DFT results

According to r2SCAN meta-GGA, BZBP in Pmn2₁, no. 31 (at 300 kelvin) has a frequency at which the normalised accumulated lattice thermal conductivity for 100 nm crystallites reaches 50% of 56 cm^-1 and a frequency at which the normalised accumulated lattice thermal conductivity for 100 nm crystallites reaches 90% of 479 cm^-1.
According to r²SCAN+rVV10, CsBaVS4 in Pnma (at 300 K) has a frequency at which the normalised accumulated lattice thermal conductivity for 100 nm crystallites reaches 50% of 31 cm^-1 and a frequency at which the normalised accumulated lattice thermal conductivity for 100 nm crystallites reaches 90% of 98 cm^-1.